Calculated properties

compound  symmetry  system  functional  remark  substitution energy [eV]
scheelite-type CaMoO<sub>4</sub>  I4<sub>1</sub>/a  calcium-site tungsten, 1 in 4  DFT-r2SCAN  -  7.67
LiGaPb<sub>2</sub>O<sub>6</sub>  P-31m  lead-site vanadium, 1 in 6  DFT-PBEsol  doubtful  -4.99